Calculated properties

| compound | symmetry | system | theory | remark | result |
|---|---|---|---|---|---|
| diffusion of the interstitial H along the (101)[010] symmetric tilt grain boundary in θ-CuAl2 | - | - | r²SCAN | not checked against measurements; a lower structure of the clean boundary exists | migration barrier (along [010]) 0.71 eV; migration barrier (along [-101]) 0.71 eV; migration barrier in the easiest direction minus the bulk's 0.62 eV; migration barrier in the easiest direction minus the bulk's, plus the segregation energy 0.48 eV |
| IrSi | Pnma | Ca migration by the vacancy mechanism, on Si's site, paired with a vacancy of Si, axes b < a < c | PBEsol on r2SCAN geometries | not checked against measurements; the whole cell distorts, so it may depend on the cell's size; an upper bound; activation energies built on it missed their lab check | migration barrier (along [010]) 2.13 eV; upper bound on the migration barrier (within the (100) plane) 2.82 eV; upper bound on the migration barrier (in all three dimensions) 2.82 eV; top of the highest hop in which the guest moves (above the lowest guest-vacancy pair) 0.70 eV |
| NbC | Fm-3m | Be migration by the vacancy mechanism, on Nb's site, paired with a vacancy of Nb | optB86b-vdW on r2SCAN geometries | not checked against measurements; activation energies built on it missed their lab check | migration barrier (in all three dimensions) 3.16 eV; top of the highest hop in which the guest moves (above the lowest guest-vacancy pair) 1.89 eV |
| TiC | Fm-3m | Be migration by the vacancy mechanism, on Ti's site, paired with a vacancy of Ti | RPBE on r2SCAN geometries | not checked against measurements; a lower path may be missing; may be too low, as another hop didn't converge; activation energies built on it missed their lab check | migration barrier (in all three dimensions) 4.33 eV; top of the highest hop in which the guest moves (above the lowest guest-vacancy pair) 2.93 eV |